Simulation summary

We ran r2SCAN+rVV10 on the band of the bend of OH bonded to Si (mixed with the Si-O stretch of OH bonded to Si; motion of the slab's own bonds; the higher in wavenumber of 2 such; 2 modes per cell) at the reacting site before the step O-SiMe3* + Sn(NMe2)4 → O-Sn(NMe2)3* + SiMe3(NMe2) (earlier: SiMe3(NMe2) binds at O-H and loses NMe2 as HNMe2) on hydroxylated (101) face of α-cristobalite SiO2 with 4.9 OH nm⁻² present as single silanols (lateral cell size 1.6 nm²) (remark: not checked against measurements) and found that its infrared intensity I⊥ (per cell, field perpendicular to the surface plane) is 32 km/mol.